{"compound": "wurtzite beryllium selenide", "method": "PBEsol-1/2", "band gap in PBEsol-1/2 [eV]": 4.83, "measured": "BeSe (adamantine, F-43m): band gap 4.3 eV (300 K)"}